First-principles data

BiSb3Te6, sheet | PBEsol | theoretical VBM–CBM gap: 0.66 eV